DFT-r2SCAN gives Si at the coincidence interface of Cu(111) with Ru(0001) (substituting for Cu 3.2 Å from the interface plane, one solute atom per 0.72 nm², matched at 13:12 surface cells, rotated by 16.1°, Ru strained by -2.7% and -2.7%) (remark: not checked against measurements; an idealized interface, with no sites tried inside the Ru) a solute segregation energy, referenced to a substitutional site in bulk Cu (negative values favour segregation) of -0.04 eV.